* 3C-carborundum (F-43m), aluminum on the carbon site (Al_{C}): DD-RSH-CAM dNN(Al–Si) at q = +2 2.27 Å, off-center displacement of Al (charge state +2) 0.01 Å, dNN(Al–Si) at q = +1 2.22 Å, off-center displacement of Al (charge state +1) 0.04 Å, dNN(Al–Si) at q = 0 2.19 Å, off-center displacement of Al (charge state 0) 0.06 Å